DFT results

B2GP-PLYP-D3(BJ)//ωB97X-D3(BJ) run on H-loss channel forming Rh(PF3)3⁻ in DEA to gaseous RhH(PF3)3 (remark: not checked against measurements) finished: thermochemical onset at 0 K = -0.34 eV
DFT (r2SCAN) run on MgO (space group No. 225), Cu interstitial (Cu_i), charge state +1 (remark: rough, as an atom is too loosely held to be harmonic) finished: Cu–O bond-stretching stiffness for each of the 4 O atoms closest to Cu = 8.1 eV/Å², Cu–Mg bond-stretching stiffness for each of the 4 Mg atoms closest to Cu = 9.1 eV/Å²